r²SCAN predicts that PdAuF$_4$ (No. 15) (remark: metallic, and in good metals electrons carry most of the heat) has a Pugh's ductility index (B/G) of 2.50, a longitudinal wave velocity of 2.86 km/s, a shear wave velocity of 1.46 km/s, a mean sound speed of 1.63 km/s, a characteristic Debye temperature Θ of 193 K and a κ$_{ph}$,min of 0.51 W/(m·K).
r²SCAN predicts that Y$_2$IrZn (No. 225) (remark: metallic, and in good metals electrons carry most of the heat) has a Pugh's ductility index (B/G) of 2.54, a longitudinal wave velocity of 4.23 km/s, a shear wave velocity of 2.15 km/s, a mean sound speed of 2.41 km/s, a characteristic Debye temperature Θ of 261 K and a κ$_{ph}$,min of 0.63 W/(m·K).
r²SCAN gives Mg$_3$Au$_4$Al$_4$ (No. 71) (remark: metallic, and in good metals electrons carry most of the heat) a Pugh's ductility index (B/G) of 3.77, a longitudinal wave velocity of 4.03 km/s, a shear wave velocity of 1.78 km/s, a mean sound speed of 2.01 km/s, a characteristic Debye temperature Θ of 227 K and a κ$_{ph}$,min of 0.61 W/(m·K).
r²SCAN gives RbZn$_{13}$ (No. 226) (remark: metallic, and in good metals electrons carry most of the heat) a Pugh's ductility index (B/G) of 1.24, a longitudinal wave velocity of 4.78 km/s, a shear wave velocity of 2.98 km/s, a mean sound speed of 3.28 km/s, a characteristic Debye temperature Θ of 386 K and a κ$_{ph}$,min of 0.93 W/(m·K).
r²SCAN predicts that BaMg$_{13}$ (No. 226) (remark: metallic, and in good metals electrons carry most of the heat) has a Pugh's ductility index (B/G) of 1.32, a longitudinal wave velocity of 5.72 km/s, a shear wave velocity of 3.51 km/s, a mean sound speed of 3.88 km/s, a characteristic Debye temperature Θ of 390 K and a κ$_{ph}$,min of 0.81 W/(m·K).
r²SCAN predicts that Ti$_3$MoPd$_2$ (No. 65) (remark: metallic, and in good metals electrons carry most of the heat) has a Pugh's ductility index (B/G) of 2.83, a longitudinal wave velocity of 5.66 km/s, a shear wave velocity of 2.77 km/s, a mean sound speed of 3.11 km/s, a characteristic Debye temperature Θ of 372 K and a κ$_{ph}$,min of 1.0 W/(m·K).
r²SCAN gives YbHCl (P4/nmm) a Pugh's ductility index (B/G) of 1.56, a longitudinal wave velocity of 3.57 km/s, a shear wave velocity of 2.10 km/s, a mean sound speed of 2.33 km/s, a characteristic Debye temperature Θ of 274 K and a κ$_{ph}$,min of 0.68 W/(m·K).
r²SCAN gives YSc$_3$P$_4$ (No. 65) (remark: metallic, and in good metals electrons carry most of the heat) a Pugh's ductility index (B/G) of 1.46, a longitudinal wave velocity of 7.20 km/s, a shear wave velocity of 4.31 km/s, a mean sound speed of 4.77 km/s, a characteristic Debye temperature Θ of 524 K and a κ$_{ph}$,min of 1.2 W/(m·K).
r²SCAN predicts that ZrTi$_3$As$_4$ (No. 156) (remark: metallic, and in good metals electrons carry most of the heat) has a Pugh's ductility index (B/G) of 1.65, a longitudinal wave velocity of 6.10 km/s, a shear wave velocity of 3.53 km/s, a mean sound speed of 3.92 km/s, a characteristic Debye temperature Θ of 445 K and a κ$_{ph}$,min of 1.1 W/(m·K).
r²SCAN predicts that Sr2IrAuAl4 (Amm2) (remark: metallic, and in good metals electrons carry most of the heat) has a Pugh's ductility index (B/G) of 1.63, a longitudinal wave velocity of 4.23 km/s, a shear wave velocity of 2.46 km/s, a mean sound speed of 2.73 km/s, a characteristic Debye temperature Θ of 287 K and a κ$_{ph}$,min of 0.64 W/(m·K).
r²SCAN predicts that LaNiRhAsP (P4/nmm) (remark: metallic, and in good metals electrons carry most of the heat) has a Pugh's ductility index (B/G) of 2.13, a longitudinal wave velocity of 5.22 km/s, a shear wave velocity of 2.80 km/s, a mean sound speed of 3.13 km/s, a characteristic Debye temperature Θ of 364 K and a κ$_{ph}$,min of 0.92 W/(m·K).
r²SCAN predicts that AgZnIn$_{10}$S$_{16}$ (No. 115) (remark: metallic, and in good metals electrons carry most of the heat) has a Pugh's ductility index (B/G) of 3.33, a longitudinal wave velocity of 4.51 km/s, a shear wave velocity of 2.09 km/s, a mean sound speed of 2.35 km/s, a characteristic Debye temperature Θ of 246 K and a κ$_{ph}$,min of 0.60 W/(m·K).
r²SCAN+U gives AgCoF$_3$ (No. 12) a Pugh's ductility index (B/G) of 4.88, a longitudinal wave velocity of 4.00 km/s, a shear wave velocity of 1.60 km/s, a mean sound speed of 1.82 km/s, a characteristic Debye temperature Θ of 228 K and a κ$_{ph}$,min of 0.71 W/(m·K).
r²SCAN predicts that Sr$_2$Ir$_3$PdSi$_4$ (No. 115) (remark: metallic, and in good metals electrons carry most of the heat) has a Pugh's ductility index (B/G) of 3.81, a longitudinal wave velocity of 4.54 km/s, a shear wave velocity of 2.00 km/s, a mean sound speed of 2.26 km/s, a characteristic Debye temperature Θ of 258 K and a κ$_{ph}$,min of 0.70 W/(m·K).
r²SCAN+rVV10 gives Ca$_5$MgSe$_6$ (No. 12) a Pugh's ductility index (B/G) of 1.49, a longitudinal wave velocity of 5.21 km/s, a shear wave velocity of 3.10 km/s, a mean sound speed of 3.43 km/s, a characteristic Debye temperature Θ of 350 K and a κ$_{ph}$,min of 0.75 W/(m·K).
r²SCAN gives L21 Ru$_2$HfAl (remark: metallic, and in good metals electrons carry most of the heat) a Pugh's ductility index (B/G) of 2.40, a longitudinal wave velocity of 5.41 km/s, a shear wave velocity of 2.80 km/s, a mean sound speed of 3.14 km/s, a characteristic Debye temperature Θ of 378 K and a κ$_{ph}$,min of 1.0 W/(m·K).
r²SCAN predicts that Ta$_6$VAl (No. 200) (remark: metallic, and in good metals electrons carry most of the heat) has a Pugh's ductility index (B/G) of 2.38, a longitudinal wave velocity of 4.56 km/s, a shear wave velocity of 2.37 km/s, a mean sound speed of 2.65 km/s, a characteristic Debye temperature Θ of 305 K and a κ$_{ph}$,min of 0.77 W/(m·K).
r²SCAN gives Na$_3$MoO$_3$F$_3$ (No. 146) a Pugh's ductility index (B/G) of 1.94, a longitudinal wave velocity of 5.03 km/s, a shear wave velocity of 2.78 km/s, a mean sound speed of 3.10 km/s, a characteristic Debye temperature Θ of 391 K and a κ$_{ph}$,min of 1.1 W/(m·K).
r²SCAN+rVV10 predicts that C$_{26}$H$_{20}$Eu$_2$N$_4$O$_{18}$ (No. 2) has a Pugh's ductility index (B/G) of 2.72, a longitudinal wave velocity of 3.77 km/s, a shear wave velocity of 1.87 km/s, a mean sound speed of 2.10 km/s, a characteristic Debye temperature Θ of 290 K and a κ$_{ph}$,min of 0.90 W/(m·K).
r²SCAN gives FePSe (No. 14) a Pugh's ductility index (B/G) of 1.17, a longitudinal wave velocity of 7.06 km/s, a shear wave velocity of 4.46 km/s, a mean sound speed of 4.91 km/s, a characteristic Debye temperature Θ of 599 K and a κ$_{ph}$,min of 1.5 W/(m·K).
r²SCAN gives ScHfNiRh (F-43m) (remark: metallic, and in good metals electrons carry most of the heat) a Pugh's ductility index (B/G) of 3.15, a longitudinal wave velocity of 4.74 km/s, a shear wave velocity of 2.24 km/s, a mean sound speed of 2.52 km/s, a characteristic Debye temperature Θ of 295 K and a κ$_{ph}$,min of 0.80 W/(m·K).
r²SCAN gives NaSr2AlP3 (C2/m) a Pugh's ductility index (B/G) of 1.51, a longitudinal wave velocity of 5.46 km/s, a shear wave velocity of 3.23 km/s, a mean sound speed of 3.58 km/s, a characteristic Debye temperature Θ of 370 K and a κ$_{ph}$,min of 0.80 W/(m·K).
r²SCAN gives LaY$_2$Rh$_9$ (No. 166) (remark: metallic, and in good metals electrons carry most of the heat) a Pugh's ductility index (B/G) of 3.51, a longitudinal wave velocity of 4.93 km/s, a shear wave velocity of 2.24 km/s, a mean sound speed of 2.53 km/s, a characteristic Debye temperature Θ of 290 K and a κ$_{ph}$,min of 0.78 W/(m·K).
r²SCAN predicts that Ba$_5$(PO$_4$)$_3$Cl (No. 176) has a Pugh's ductility index (B/G) of 2.07, a longitudinal wave velocity of 4.81 km/s, a shear wave velocity of 2.60 km/s, a mean sound speed of 2.91 km/s, a characteristic Debye temperature Θ of 338 K and a κ$_{ph}$,min of 0.85 W/(m·K).